Simulation summary

compound; space group; method; result; measured
triclinic Ba1 Ga2 Ge1 S6; P1, triclinic; G0W0 with the Bethe-Salpeter equation (from r2SCAN); "computed optical bandgap at the G0W0/BSE level 4.03 eV; lowest direct excitonic transition energy from G₀W₀ and the Bethe–Salpeter equation 4.03 eV; computed binding energy of the exciton associated with the optical gap 0.39 eV"; Ba1 Ga2 Ge1 S6 (trigonal, R3): band gap 3.26 eV
monoclinic Ba1 O4 Si1 Sr1; P2_1/m, monoclinic; DFT-HSE06; computed lowest direct bandgap 6.32 eV; -
hexagonal Ni5 Y1; P6/mmm, hexagonal; DFT-r2SCAN; "largest atomic magnetic moment 0.51 μB; magnetic polarization J 0.28 T; Fermi-level spin polarization magnitude 52 %; energetic preference for ferromagnetism over the lowest-lying alternative ordering 25 meV per magnetic atom"; -
orthorhombic Ba4 O10 Sn3; Cmce, orthorhombic; an optimally tuned hybrid with spin-orbit coupling; computed band gap 5.6 eV; -